Relaxed structures from a DFT study of the reaction SiH2Cl2* → SiHCl2* + H* on Si-terminated CoSi2(111) precovered with 4.0 (Cp) per nm²

They can include metastable forms and reference structures, such as a clean host or a free molecule. Learned potentials proposed many of the starting structures, and made any amorphous part.

A slab (C30Co48H30Si96), relaxed in rev-vdW-DF2 with the first 72 atoms held:
204
Lattice="13.1029 0 0 -6.5515 11.3475 0 0 0 30" pbc="T T F"
Si 4.368 0 6
Si 10.919 0 6
Si 1.092 1.891 6
Si 7.643 1.891 6
Si -2.184 3.783 6
Si 4.368 3.783 6
Si 1.092 5.674 6
Si 7.643 5.674 6
Si -2.184 7.565 6
Si 4.368 7.565 6
Si -5.46 9.456 6
Si 1.092 9.456 6
Co 2.184 0 6.772
Co 8.735 0 6.772
Co -1.092 1.891 6.772
Co 5.46 1.891 6.772
Co 2.184 3.783 6.772
Co 8.735 3.783 6.772
Co -1.092 5.674 6.772
Co 5.459 5.674 6.772
Co -4.368 7.565 6.772
Co 2.184 7.565 6.772
Co -1.092 9.456 6.772
Co 5.459 9.456 6.772
Si 0 0 7.544
Si 6.551 0 7.544
Si 3.276 1.891 7.544
Si 9.827 1.891 7.544
Si 0 3.783 7.544
Si 6.551 3.783 7.544
Si -3.276 5.674 7.544
Si 3.276 5.674 7.544
Si 0 7.565 7.544
Si 6.551 7.565 7.544
Si -3.276 9.456 7.544
Si 3.276 9.456 7.544
Si 2.184 0 9.088
Si 8.735 0 9.088
Si -1.092 1.891 9.088
Si 5.46 1.891 9.088
Si 2.184 3.783 9.088
Si 8.735 3.783 9.088
Si -1.092 5.674 9.088
Si 5.459 5.674 9.088
Si -4.368 7.565 9.088
Si 2.184 7.565 9.088
Si -1.092 9.456 9.088
Si 5.459 9.456 9.088
Co 0 0 9.861
Co 6.551 0 9.861
Co 3.276 1.891 9.861
Co 9.827 1.891 9.861
Co 0 3.783 9.861
Co 6.551 3.783 9.861
Co -3.276 5.674 9.861
Co 3.276 5.674 9.861
Co 0 7.565 9.861
Co 6.551 7.565 9.861
Co -3.276 9.456 9.861
Co 3.276 9.456 9.861
Si 4.368 0 10.633
Si 10.919 0 10.633
Si 1.092 1.891 10.633
Si 7.643 1.891 10.633
Si -2.184 3.783 10.633
Si 4.368 3.783 10.633
Si 1.092 5.674 10.633
Si 7.643 5.674 10.633
Si -2.184 7.565 10.633
Si 4.368 7.565 10.633
Si -5.46 9.456 10.633
Si 1.092 9.456 10.633
Si 3.226 1.91 12.148
Si 0.038 11.288 12.134
Si 13.089 0.021 12.17
Si 9.856 1.883 12.187
Si 0.018 3.792 12.184
Si 6.57 3.817 12.15
Si 3.296 5.66 12.185
Si 9.822 5.671 12.169
Si 0.007 7.554 12.177
Si 6.526 7.555 12.168
Si -3.334 9.411 12.171
Si 3.274 9.447 12.177
Co 7.662 1.884 12.911
Co -2.213 11.284 12.851
Co 1.097 1.901 13.024
Co -2.172 3.788 12.963
Co 4.396 3.761 13.033
Co 1.116 5.681 12.986
Co 7.631 5.671 12.992
Co -2.189 7.557 12.964
Co 4.361 7.567 12.972
Co 1.099 9.444 12.99
Co 7.573 9.453 12.967
Co 4.374 11.333 12.975
Si 5.46 1.805 13.283
Si 8.72 7.574 13.64
Si -4.37 11.329 13.61
Si 8.742 -0.001 13.699
Si -1.098 1.903 13.698
Si 2.188 3.815 13.731
Si 8.754 3.783 13.656
Si -1.079 5.686 13.662
Si -1.103 9.456 13.65
Si 5.461 5.694 13.759
Si 2.172 7.567 13.764
Si 5.426 9.47 13.785
Si 4.346 0.123 15.151
Si 7.702 1.944 15.219
Si 4.345 7.593 15.228
Si 10.937 0.054 15.291
Si -2.15 3.89 15.339
Si 7.682 5.691 15.31
Si -2.192 7.667 15.311
Si 1.013 9.492 15.299
Si -5.546 9.608 15.268
Si 1.06 2.007 15.395
Co 5.448 2.091 15.385
Si 4.348 3.986 15.371
Si 1.08 5.751 15.361
Co 2.176 0.116 15.86
Co 8.758 3.831 15.939
Co -1.103 5.805 15.92
Co -4.415 7.688 15.893
Co -1.143 9.639 15.919
Co 8.689 0.046 15.999
Co -1.125 1.959 15.97
Co 2.199 3.854 16.017
Co 5.511 5.769 16.127
Co 2.194 7.644 16.107
Co 5.414 9.514 16.279
Si 6.585 7.619 16.498
Si -3.328 9.583 16.465
Si 6.432 0.302 16.623
Si 3.429 1.938 16.635
Si 9.812 1.922 16.61
Si 3.185 9.549 16.559
Si 6.543 3.719 16.679
Si 3.239 5.705 16.749
Si -3.323 5.798 16.743
Si 0.043 0.122 16.836
Si -0.004 3.856 16.785
Si -0.059 7.737 16.799
C 5.424 6.856 18.071
C 3.229 8.052 18.079
C 5.675 8.396 18.11
C 4.377 9.098 18.117
C 5.85 1.249 18.229
C 3.906 6.673 18.274
C 4.316 1.457 18.369
C 6.408 2.7 18.4
H 0.76 9.174 18.512
H -0.317 5.314 18.599
H 3.792 0.569 18.745
H 0.717 1.442 18.705
C -0.063 4.236 18.705
C 9.651 5.946 18.714
C -0.013 8.403 18.7
C 0.334 0.401 18.77
H 7.423 2.711 18.819
H 6.055 6.324 18.789
H 2.483 8.271 18.845
H 6.443 8.769 18.795
H 4.291 9.917 18.837
H -3.869 8.179 18.937
H -1.744 9.868 18.881
H -2.379 5.969 18.988
H 6.181 0.675 19.12
H 2.148 4.519 19.134
C 8.961 7.168 19.221
H -4.229 10.69 19.155
C 4.223 2.645 19.253
C 5.374 3.349 19.253
H 10.999 3.433 19.293
H 9.159 3.785 19.284
H 3.691 6.256 19.277
C -1.224 9.012 19.306
H 11.292 0.859 19.384
C 8.941 4.841 19.416
C 1.198 4.123 19.481
C -5.247 10.877 19.488
C 12.213 0.327 19.614
C -1.068 3.576 19.571
H 1.239 6.701 19.583
C 0.377 7.355 19.679
H 3.309 2.916 19.773
H 5.527 4.301 19.761
C 8.014 6.806 20.131
C 8.003 5.362 20.254
C -1.517 8.369 20.47
C -5.834 10.385 20.615
C -0.472 3.172 20.725
C 0.938 3.507 20.669
C -0.537 7.323 20.691
H 7.368 7.486 20.688
C 5.902 10.871 20.688
H 7.361 4.792 20.924
H -2.348 8.595 21.137
H -5.359 9.736 21.35
H 1.66 3.295 21.459
H -0.532 6.629 21.531
H 5.191 10.625 21.477
H -0.957 2.653 21.55
